DFT results

crystal & system & functional & remark & length of the new Ga-Si bond in the product [Å] \\
\hline
H-covered Si(110) & reaction GaCl3(g) + H* → GaCl2* + HCl(g) (exchange with a surface group; the two bonds swap partners) at a surface Si atom, 1.25 nm² cell & r2SCAN+rVV10 & other bonds change too & 2.38 \\